Calculated properties

At the DFT-HSE06 level, a substitutional Mn impurity at the Cr site in Zr2Cr3Si (P6_3/mmc, no. 194) (1 in 18) shows a density of states within about 0.4 eV of the Fermi level of 0.647 states/eV per atom. At the DFT-PBEsol level, a substitutional Ti impurity at the Nb site (site 1 of 4) in Nb2W2CN3 (P3m1, no. 156) (8.33% Ti) shows a density of states within about 0.4 eV of the Fermi level of 0.248 states/eV per atom. At the DFT-HSE06 level, HfTaSi (Ima2, no. 46) shows a density of states within about 0.4 eV of the Fermi level of 0.402 states/eV per atom. According to DFT-PBEsol, a substitutional Rh impurity at the Pd site (site 2 of 2) in D022 Pd3In (1 in 24) has a density of states within about 0.4 eV of the Fermi level of 0.684 states/eV per atom. According to DFT-HSE06, RuNiAl12 (Amm2, no. 38) has a density of states within about 0.4 eV of the Fermi level of 0.337 states/eV per atom. At the MGGAC level, CrZn8 (I4/mmm, no. 139) shows a density of states within about 0.4 eV of the Fermi level of 0.263 states/eV per atom, a spin polarisation near the Fermi level of -1.61 % and a largest spin moment on one atom of 3.605 μB. According to DFT-PBEsol, As substituting for Ge in Mg2Cu3Ge (R-3m) (1 in 4) has a density of states within about 0.4 eV of the Fermi level of 0.270 states/eV per atom. At the DFT-r2SCAN level, TiNb3C3 (R3m, no. 160) shows a density of states within about 0.4 eV of the Fermi level of 0.471 states/eV per atom. At the DFT-PBEsol level, a substitutional Au impurity at the Ni site (12-fold site) in ZrNi12 (C2/m, no. 12) (1 in 24) (remark: doubtful: it relaxed to a cell whose proportions differ from the given one's by over 8%) shows a density of states within about 0.4 eV of the Fermi level of 1.509 states/eV per atom, a spin polarisation near the Fermi level of -38.96 %, a net spin moment of the cell of 8.391 μB and a largest spin moment on one atom of 0.475 μB. According to r2SCAN+SOC, a substitutional Pb impurity at the In site (site 3 of 3) in Au2In3Sb (P-4m2, no. 115) (8.33% Pb) has a density of states within about 0.4 eV of the Fermi level of 0.338 states/eV per atom. According to DFT-HSE06, Y6PdBi2 (P31m, no. 157) has a density of states within about 0.4 eV of the Fermi level of 0.943 states/eV per atom. According to PBEsol+D3(BJ)-ATM, a neutral Np monovacancy in NpH3 (P-3m1, no. 164) (48-atom cell) has a density of states within about 0.4 eV of the Fermi level of 0.940 states/eV per atom, a spin polarisation near the Fermi level of 5.20 %, a net spin moment of the cell of 2.433 μB and a largest spin moment on one atom of 2.870 μB.